Computed values

| compound | case | functional | shortest bond from adsorbate Ta to surface Cu [Å] | largest change in Ta-F bond length on adsorption [Å] |
|---|---|---|---|---|
| TaF<sub>5</sub> on an otherwise clean Cu(111) surface | molecular adsorption, coverage 1.14 nm⁻² | r2SCAN+rVV10 | 2.95 | 0.064 |